When IrPtGe2 (Pmn2_1, #31) is calculated with MACE-MPA-0 (machine-learned potential) (remark: without LO-TO splitting), the highest Γ-point phonon frequency is 243 cm⁻¹.

We ran DFT-PBEsol on the (10-10) surface of NiAs-type SnCu (P63/mmc) (3.6 Å film) and found that its electronic DOS in a window of about ±0.2 eV centered on the Fermi energy is 0.506 states/eV per atom.

We ran LAK on the (100) facet of BaSeS3 (P2_1/m, #11) (film thickness 16.3 Å) and found that its E_vac − E_VBM is 5.06 eV.

We ran DFT-PBE on the (11-20) facet of KBiO3 (R-3c, #167) (film thickness 9.1 Å) and found that its mean distance to the closest neighbouring atom is 2.202 angstrom, its slab thickness between the outermost nuclei is 8.646 angstrom and its smallest interatomic separation is 1.992 angstrom.

We ran rev-vdW-DF2 on a sheet of Ge2Sb4Se3Te5 (Cm) (1 layer) (remark: doubtful: the gap is so narrow that the bands may be inverted) and found that its electron effective mass is 0.11 m0.

When a neutral Ga antisite on the As site (Ga_As) in CuAu-ordered GaAlAs2 (calculated in a cell of 32 atoms) is calculated with PBE+D3(BJ) (remark: doubtful: the moment doesn't fit the electron count, so bands are partly filled on this k-mesh), the net spin magnetisation per cell is 0.877 Bohr magnetons and the maximum local spin moment is 0.287 Bohr magnetons.

We ran DFT-r2SCAN on ZrTiGe2Si2 (C2, #5) and found that its electronic DOS in a window of about ±0.2 eV centered on the Fermi energy is 0.320 states/eV per atom.

We ran DFT-PBE on the (11-20) facet of AgAl (R-3m, #166) (film thickness 4.4 Å) and found that its mean distance to the closest neighbouring atom is 2.803 angstrom, its slab thickness between the outermost nuclei is 2.996 angstrom and its smallest interatomic separation is 2.796 angstrom.

When NaAuCu2Hg2I8 (F222, #22) is calculated with DFT-PBE, the mean interatomic distance between sodium and its 4 nearest neighbouring atoms is 3.008 angstrom.

We ran DFT-r2SCAN on PtAu (R-3m, #166) and found that its electronic DOS in a window of about ±0.4 eV centered on the Fermi energy is 0.623 states/eV per atom.

When Si substituting for Al (next to 1 As and 3 Sb) in In5Al2As5Sb2 (R3m) (25% Si) is calculated with DFT-r2SCAN, the lattice parameter a is 4.350 angstrom, the lattice parameter c is 73.60 angstrom, the ⟨d_NN⟩ (dopant site, 4-fold coordination) is 2.556 angstrom and the ΔV/V (per-atom volumes) is 0.029 %.

When Cl substituting for N in HfWN2 (P-6m2) (1 in 18) is calculated with DFT-PBEsol, the energy of substitution is 4.90 eV.

When the (110) facet of MgO (film thickness 9.0 Å) is calculated with DFT-PBEsol (remark: doubtful: it includes the strain energy of another functional's geometry), the surface energy is 2.53 J/m². Experimentally, MgO (Fm-3m) has a mean surface energy of 1.2 J/m² (approximate experimental value).

When Ga3Al2P5 (R3m, #160) is calculated with DFT-PBE, the lattice parameter a is 3.893 angstrom, the lattice parameter c is 47.66 angstrom, the density is 3.329 g/cm3, the mean distance to the closest neighbouring atom is 2.382 angstrom and the smallest interatomic separation is 2.380 angstrom.

We ran MACE-MPA-0+D3(BJ) (machine-learned potential) on TiSnO4 (Cmmm) and found that its volume is 11.4 Å^3/atom.

When a sheet of WSSe (P-3m1) (2 layers) is calculated with HSE06@PBE, the E_vac − E_VBM is 4.68 eV.

We ran DFT-PBE on the (110) facet of NbP (I4_1md, #109) (film thickness 4.7 Å) and found that its work function Φ is 4.67 eV.

We ran PET-OMat-S (machine-learned potential) on the (11-20) surface of δ-WN (P-6m2) (4.3 Å film) and found that its surface energy is 1.96 J/m².

We ran PW91 on the (010) facet of TiSi (Cmmm, #65) (film thickness 22.7 Å) and found that its electronic DOS in a window of about ±0.2 eV centered on the Fermi energy is 0.607 states/eV per atom.

When F substituting for O (site 2 of 3) in Ta2O5 (Cmmm) (5% F) is calculated with DFT-PBE, the lattice parameter a is 3.903 angstrom, the cell parameter along the b axis is 13.19 angstrom, the lattice parameter c is 3.881 angstrom, the ⟨d_NN⟩ (dopant site, 3-fold coordination) is 2.236 angstrom and the ΔV/V (per-atom volumes) is 0.901 %.

We ran SevenNet-0 (machine-learned potential) on the (11-20) facet of WAlN2 (P3m1, #156) (film thickness 4.5 Å) and found that its surface energy is 1.14 J/m².

When the (010) facet of KSb2 (C2/m, #12) (film thickness 6.3 Å) is calculated with DFT-r2SCAN, the E_vac − E_VBM is 2.40 eV.

When a thin (110)-oriented layer of InP (ca. 8 Å thick, outermost indium exchanged for gallium) is calculated with AM05, the electronic DOS in a window of about ±0.2 eV centered on the Fermi energy is 0.373 states/eV per atom.

We ran PET-OMat-S (machine-learned potential) on the (010) facet of In3PSb2 (Imm2, #44) (film thickness 13.4 Å) and found that its surface energy is 0.34 J/m².